First-principles data

RPBE//r²SCAN+rVV10 run on α-cristobalite SiO2(101) with 4.9 single silanols per nm², reaction O-InMe2* + O3 → O-InMe(OOOMe)* (oxidant's insertion; following O-H* + InMe3 → O-InMe2* + CH4; the grafted In is bonded to one O and one OH of the surface), 1.63 nm² cell (remark: not checked against measurements; one determinant describes ozone poorly) finished: transition-state energy (relative to the separated reactants) = 0.02 eV, reverse barrier = 1.88 eV
rev-vdW-DF2 with HSE06 band edges run on cristobalite-like germanium diselenide (I-42d), Si in an interstitial position, atoms exchanged with reservoirs of the pure elements (remark: a lower state may be missing; not checked against measurements) finished: formation energy with Fermi level in mid gap = 1.44 eV, most stable charge with Fermi level in mid gap = 0.00 e
transition-state theory on optB88-vdW//r²SCAN+rVV10 run on clean Cu(111) surface, tetrakis(dimethylamido)hafnium adsorbed on a full inhibitor layer of butanethiol (bound by BuSH → C4H9S* + ½ H2; 6.1 per nm²), 1.48 nm² supercell, gas pressure 10 Pa (remark: not checked against measurements; with estimated vibrations) finished: log10 of the equilibrium fractional coverage by the intact molecule, ignoring reactions (250 °C) = -9.2
PBE0-D3(BJ)/SMD//B3LYP-D4 run on aqueous etch step in which F⁻ breaks the Ge-O bond of GeH3-OH, 3 extra explicit H2O, [etchant] = 1 M, associative pathway (remark: this method missed its lab check) finished: Gibbs energy of the reactant complex relative to the separated reactants (25 °C) = 25.3 kJ/mol, Gibbs energy of the intermediate relative to the separated reactants (adduct, 25 °C) = 41.9 kJ/mol, Gibbs energy of the product complex relative to the separated reactants (25 °C) = 42.1 kJ/mol